{"formula": "GeBi2Se4", "sg": "R-3m", "case": "sheet, 1 layer", "xc": "r2SCAN+rVV10", "ionization potential (IP) [eV]": 5.87}
{"formula": "Be3ZnO4", "sg": "I-42m", "case": "(100) surface, 8.0 Å film", "xc": "r2SCAN+D3(BJ)-ATM", "ionization potential (IP) [eV]": 7.01}
{"formula": "InGa2AlP4", "sg": "P3m1", "case": "(11-20) surface, 7.8 Å film", "xc": "BLYP+D3(BJ)", "ionization potential (IP) [eV]": 5.13}
{"formula": "Rb4SSe", "sg": "#123", "case": "(101) slab, film thickness 13.5 Å", "xc": "GGA-PBEsol", "ionization potential (IP) [eV]": 3.03}
{"formula": "Cd2OSe", "sg": "I-42d", "case": "(110) surface, 7.9 Å film", "xc": "HISS", "ionization potential (IP) [eV]": 6.45}
{"formula": "NaAuO2", "sg": "Cmcm", "case": "(100) surface, 9.0 Å film", "xc": "HISS", "ionization potential (IP) [eV]": 6.21}
{"formula": "Hg3CdSe2Te2", "sg": "#160", "case": "(11-20) slab, film thickness 6.7 Å", "xc": "HSE06 hybrid DFT", "ionization potential (IP) [eV]": 5.59}
{"formula": "Sn2HfSiO8", "sg": "#71", "case": "(010) slab, film thickness 9.8 Å", "xc": "rMS-RPBEl", "ionization potential (IP) [eV]": 6.39}
{"formula": "Al5P2As3", "sg": "C2", "case": "(100) surface, 17.7 Å film", "xc": "HSE06 hybrid DFT", "ionization potential (IP) [eV]": 5.36}
{"formula": "GeSiN2O", "sg": "Cc", "case": "(010) surface, 8.5 Å film", "xc": "r2SCAN meta-GGA", "ionization potential (IP) [eV]": 6.80}
{"formula": "Sr3SiCl2", "sg": "#71", "case": "(010) slab, film thickness 13.2 Å", "xc": "DFT-LDA", "ionization potential (IP) [eV]": 2.25}
{"formula": "CdSiN2", "sg": "#33", "case": "(010) slab, film thickness 13.3 Å", "xc": "HISS", "ionization potential (IP) [eV]": 6.59}